Simulation summary

BaYbAsBr [R3m]; r2SCAN+rVV10; permittivity at 633 nm (ε1): 7.2; permittivity at 633 nm (ε2): 2.4
Cu2SnP [Pmmn]; r2SCAN; permittivity at 633 nm (ε1): -20; permittivity at 633 nm (ε2): 22
Sr₂Pd₃Bi₂ [No. 12]; r2SCAN+rVV10; permittivity at 633 nm (ε1): -0.58; permittivity at 633 nm (ε2): 14
La₂RhSe [No. 63]; r2SCAN+rVV10; permittivity at 633 nm (ε1): 6.4; permittivity at 633 nm (ε2): 13